DFT results

Formula & Case & Functional & Remark & Shortest nonbonded distance from adsorbate Al to surface Cl [Å] \\
\hline
AlMe2(OiPr) adsorbed on Si(100)-(2×1), with one Cl on each dimer atom & associative (non-dissociative) adsorption at 0.85 nm⁻² & r²SCAN+rVV10 & at best metastable, as a reacted form is lower in r2SCAN+rVV10 & 3.17 \\